| Formula | System | Functional | Remark | ε(0/-1) − E_VBM, Si0.5Ge0.5 [eV] | (0/-1) charge transition level below the CBM of Si0.5Ge0.5 [eV] | (0/-1) charge transition level above the VBM of amorphous SiO2 [eV] | Conduction band minimum of amorphous SiO2 minus the (0/-1) charge transition level [eV] |
|---|---|---|---|---|---|---|---|
| V_Ge near the SiO2/Si0.5Ge0.5(001) interface with Si0.5Ge0.5 coherently strained to Si | at a depth of 2.1 Å in the Si0.5Ge0.5 from interface 1, with 2 Ge + 2 Si as nearest neighbors | DFT-HSE06 | one site in one model; the defect moves or rebonds away from this site; includes a wider rearrangement of the stack; the carrier is trapped on other atoms nearby; its rebonding leaves an atom further out short of a bond; this method missed its lab check | 0.31 | 0.43 | 4.29 | 3.18 |